Q: What does DD-r2SCANH with spin-orbit coupling give for GeO6Ti2 in #60?
A: The offset of the lowest direct gap above the band gap computed with DD-r²SCANH is 0.16 eV.

Q: What does DD-r2SCANH with spin-orbit coupling give for the calcium cadmium sulfide Ca2CdS3 in #164?
A: The offset of the lowest direct gap above the band gap computed with DD-r²SCANH is 0.29 eV.